Calculated properties

| formula | symmetry | system | theory | remark | result |
|---|---|---|---|---|---|
| cubic RuAl | No. 221 | unsupported 1.94-nm-thick nanosheet with (100) faces, made, 13 atomic layers, Al-terminated on both sides, T = 300 K, transport along [010] | PBEsol on rescaled r²SCAN geometries | not checked against measurements | ballistic electrical conductance per unit width with a rigid -0.2 eV shift of the Fermi level 30.7 G₀/nm; ballistic electrical conductance per unit width with a rigid -0.1 eV shift of the Fermi level 28.4 G₀/nm; ballistic electrical conductance per unit width with a rigid +0.1 eV shift of the Fermi level 22.6 G₀/nm; ballistic electrical conductance per unit width with a rigid +0.2 eV shift of the Fermi level 19.4 G₀/nm |
| hexagonal Ru | No. 194 | unsupported 0.64-nm-thick nanosheet with (0001) faces, made, 3-atomic-layer slab, ordered N adsorption on the top side at a coverage of 7.9 × 10¹⁴ atoms/cm², conduction along [11-20] at 300 K | RPBE on rescaled r²SCAN geometries | not checked against measurements | ballistic conductance divided by width (G_b/W) 11.3 G₀/nm; ballistic electrical conductance divided by cross-section area 1.36 ×10¹⁵ S/m²; area-normalized ballistic conductance relative to bulk 0.947; conductivity ratio σ/σ_bulk assuming equal, constant relaxation times 0.537; ballistic conductance relative to the clean film along the same crystal direction 0.845 |
| tetragonal CuAl2 | No. 140 | unsupported 0.99-nm-thick nanosheet with (110) faces, made, 9-layer slab, Al-terminated on both sides, outermost Al–Al interlayer spacing 1.35 Å before relaxation, ordered N adlayer on the top surface at 4.9 atoms/nm², transport along [1-1-1] at 300 K | r²SCAN | not checked against measurements | ballistic conductance divided by width (G_b/W) 6.89 G₀/nm; ballistic electrical conductance divided by cross-section area 0.540 ×10¹⁵ S/m²; area-normalized ballistic conductance relative to bulk 0.565; conductivity ratio σ/σ_bulk assuming equal, constant relaxation times 0.327; ballistic conductance relative to the clean film along the same crystal direction 0.577 |
| NiAl | Pm-3m | free-standing 1.29 nm thick (100) film, 9 atomic layers, both faces Al-terminated, with 6.1 N atoms/nm² adsorbed in an ordered layer on the top face, 300 K, current along [011] | PBEsol on rescaled r²SCAN geometries | not checked against measurements | ballistic conductance divided by width (G_b/W) 14.5 G₀/nm; ballistic electrical conductance divided by cross-section area 0.870 ×10¹⁵ S/m²; area-normalized ballistic conductance relative to bulk 0.843; conductivity ratio σ/σ_bulk assuming equal, constant relaxation times 0.723; ballistic conductance relative to the clean film along the same crystal direction 0.896 |
| cubic Al3Sc | No. 221 | unsupported 1.89-nm-thick nanosheet with (111) faces, made, 8-atomic-layer slab, ordered H adsorption on the top side at a coverage of 3.5 × 10¹⁴ atoms/cm², conduction along [1-21] at 300 K | PBEsol on rescaled r²SCAN geometries | not checked against measurements | ballistic electrical conductance per unit width with a rigid -0.2 eV shift of the Fermi level 9.95 G₀/nm; ballistic electrical conductance per unit width with a rigid -0.1 eV shift of the Fermi level 8.75 G₀/nm; ballistic electrical conductance per unit width with a rigid +0.1 eV shift of the Fermi level 9.11 G₀/nm; ballistic electrical conductance per unit width with a rigid +0.2 eV shift of the Fermi level 9.07 G₀/nm |
| cubic CoSi | No. 198 | unsupported 1.75-nm-thick nanosheet with (100) faces, made, 32 atomic planes, Co/Si-terminated top and bottom, each cut 0.87 Å above the next Co/Si plane, 300 K, J ∥ higher-σ in-plane <100> axis | PBEsol on rescaled r²SCAN geometries | not checked against measurements; functionals differ widely on its moments | ballistic electrical conductance per unit width with a rigid -0.2 eV shift of the Fermi level 5.70 G₀/nm; ballistic electrical conductance per unit width with a rigid -0.1 eV shift of the Fermi level 4.79 G₀/nm; ballistic electrical conductance per unit width with a rigid +0.1 eV shift of the Fermi level 5.09 G₀/nm; ballistic electrical conductance per unit width with a rigid +0.2 eV shift of the Fermi level 5.02 G₀/nm |
| NiSi2 | Fm-3m | free-standing 4.04 nm thick (111) film, 39 atomic layers, both faces Si-terminated and cut 0.78 Å above the next Ni layer, 300 K, current along [10-1] | RPBE on rescaled r²SCAN geometries | not checked against measurements | ballistic electrical conductance per unit width with a rigid -0.2 eV shift of the Fermi level 23.2 G₀/nm; ballistic electrical conductance per unit width with a rigid -0.1 eV shift of the Fermi level 24.9 G₀/nm; ballistic electrical conductance per unit width with a rigid +0.1 eV shift of the Fermi level 28.5 G₀/nm; ballistic electrical conductance per unit width with a rigid +0.2 eV shift of the Fermi level 29.9 G₀/nm |
| cubic PtAl | No. 198 | unsupported 0.34-nm-thick nanosheet with (110) faces, made, 6 atomic layers, Al termination top and bottom, bulk-truncated d_12 = 0.65 Å to the mixed Al/Pt layer, 300 K, I ∥ [001] | PBEsol on rescaled r²SCAN geometries | not checked against measurements | ballistic electrical conductance per unit width with a rigid -0.2 eV shift of the Fermi level 4.35 G₀/nm; ballistic electrical conductance per unit width with a rigid -0.1 eV shift of the Fermi level 4.53 G₀/nm; ballistic electrical conductance per unit width with a rigid +0.1 eV shift of the Fermi level 4.86 G₀/nm; ballistic electrical conductance per unit width with a rigid +0.2 eV shift of the Fermi level 4.33 G₀/nm |